DFT results

Pb2SnSiSb4 (I-4), at 1.5 GPa; r2SCAN meta-GGA; lattice constant a: 8.288 Å; lattice constant c: 6.428 Å; density: 7.883 g/cm³; mean distance to the nearest neighbour: 2.908 Å; shortest distance from Sb to its first shell of neighbours: 2.777 Å; longest distance from Sb to its first shell of neighbours: 3.251 Å
K2NiF4-type SnSr2O4 (I4/mmm, No. 139), ε_[110] = -2%, uniaxial; HSE06 hybrid DFT; lattice constant a: 4.032 Å; lattice constant c: 12.67 Å; density: 5.772 g/cm³; mean distance to the nearest neighbour: 2.143 Å; shortest distance from Sn to its first shell of neighbours: 2.016 Å; longest distance from Sn to its first shell of neighbours: 2.065 Å [experimental value: unstrained SnSr2O4 (K2MgF4 type, I4/mmm): a = 4.037, c = 12.53 Å]
Mo2WTaC4 (P3m1, No. 156); r2SCAN meta-GGA; lattice constant a: 2.945 Å; lattice constant c: 11.37 Å; density: 11.76 g/cm³; mean distance to the nearest neighbour: 2.199 Å; shortest distance from W to its first shell of neighbours: 2.183 Å; longest distance from W to its first shell of neighbours: 2.217 Å
AuNi2ZrHf (Cmmm, No. 65); r2SCAN meta-GGA; lattice constant a: 9.842 Å; lattice constant b: 9.860 Å; lattice constant c: 3.295 Å; density: 12.13 g/cm³; mean distance to the nearest neighbour: 2.567 Å; shortest distance from Hf to its first shell of neighbours: 2.587 Å
Mo2SSe3 (Pmm2); rVV10; lattice constant a: 3.320 Å; lattice constant b: 12.98 Å; lattice constant c: 5.748 Å; density: 6.179 g/cm³; mean distance to the nearest neighbour: 2.523 Å
Zn3Ag4 (I4/mmm, No. 139); r2SCAN meta-GGA; lattice constant a: 2.988 Å; lattice constant c: 24.85 Å; density: 9.394 g/cm³; mean distance to the nearest neighbour: 2.697 Å
Co4MoNb5 (P4/mmm, No. 123); r2SCAN meta-GGA; lattice constant a: 3.197 Å; lattice constant c: 14.24 Å; density: 9.089 g/cm³; mean distance to the nearest neighbour: 2.660 Å; shortest distance from Nb to its first shell of neighbours: 2.627 Å; longest distance from Nb to its first shell of neighbours: 3.197 Å
gamma-InSe; HSE06+D3; lattice constant a: 4.028 Å; lattice constant c: 25.70 Å; density: 5.347 g/cm³; mean distance to the nearest neighbour: 2.640 Å; shortest distance from Se to its first shell of neighbours: 2.639 Å; longest distance from Se to its first shell of neighbours: 2.640 Å [experimental value: a = 4.005, c = 24.96 Å (rhombohedral, X-ray diffraction), density = 5.59 g/cm³ (rhombohedral)]